DFT results

GeTe, two-dimensional structure, under an in-plane biaxial strain of -1.5% / HSE06@PBE / computed band gap: 0.57 eV
YAl3O6 (R3) / PBEsol / computed band gap: 4.98 eV
2H-MoTe2 (P63/mmc), +1.2% uniaxial strain along [1-100] / HSE06@PBE / computed band gap: 1.06 eV [lab value: unstrained MoTe2 (2H, P63/mmc): band gap 1.0 eV (bulk, indirect)]
WPdGe (P-62m, hexagonal), in the unit cell of TiPdGe / PBEsol / computed band gap: 0.00 eV